| Formula | Space group | Case | Theory | Result |
|---|---|---|---|---|
| pseudowollastonite-type O3SiSr | - | under biaxial strain of +1.6% in the (100) plane, other dimensions fixed | PET-OMAD-S (machine-learned potential) | energy relative to the unstrained cell 4.246 meV/atom; mean in-plane stress, positive in tension 2.761 GPa |
| Al3As2GaP2 | Amm2, no. 38 | -1.6% [100] uniaxial strain | GFN1-xTB (tight binding) | energy relative to the unstrained cell 1.692 meV/atom; uniaxial stress, positive in tension -1.582 GPa |
| rock-salt NbC | Fm-3m | -1% biaxial strain in the (110) plane | MEAM (force field) | energy relative to the unstrained cell 4.595 meV/atom; mean in-plane stress, positive in tension -6.273 GPa |
| RuTi2Zn | P4/mmm, no. 123 | uniaxially strained by +2% along [001], zero transverse strain | PET-OMAD-S (machine-learned potential) | energy relative to the unstrained cell 3.441 meV/atom; uniaxial stress, positive in tension 3.735 GPa |
| InS6Sb2Sc | R3m, no. 160 | (0001) biaxial strain, ε = +3% | rVV10 | energy relative to the unstrained cell 14.88 meV/atom; mean in-plane stress, positive in tension 3.223 GPa |
| Pb5SrTe6 | C2/m, no. 12 | under biaxial strain of +4.5% in the (010) plane, other dimensions fixed | PET-MAD-S 1.6 (machine-learned potential) | energy relative to the unstrained cell 36.27 meV/atom; mean in-plane stress, positive in tension 3.286 GPa |
| K4O6SSe | P3m1, no. 156 | (0001) biaxial strain, ε = -1% | MS0 | energy relative to the unstrained cell 0.983 meV/atom; mean in-plane stress, positive in tension -0.644 GPa |
| HfMoS8Sn2 | C2/m, no. 12 | under biaxial strain of +1.5% in the (010) plane, other dimensions fixed | PET-OMat-S (machine-learned potential) | energy relative to the unstrained cell 3.000 meV/atom; mean in-plane stress, positive in tension 1.296 GPa |
| At2Cl2Cs2Pb | I4/mmm, no. 139 | -1% [110] uniaxial strain | r²SCAN | energy relative to the unstrained cell 0.334 meV/atom; uniaxial stress, positive in tension -0.236 GPa |
| CsRbLa2O4 | P-6m2 | +1.5% biaxial strain in the (0001) plane | r²SCAN | energy relative to the unstrained cell 5.440 meV/atom; mean in-plane stress, positive in tension 2.782 GPa |
| ScGaAl2N4 | Cmmm | +1% biaxial strain in the (100) plane | r²SCAN | energy relative to the unstrained cell 3.193 meV/atom; mean in-plane stress, positive in tension 5.649 GPa |
| ordered Cd0.4Zn0.6Te | I-4m2, no. 119 | sheared by +1.2% between the [100] and [001] axes | r²SCAN+SOC | energy relative to the unstrained cell 0.360 meV/atom; shear stress 0.308 GPa |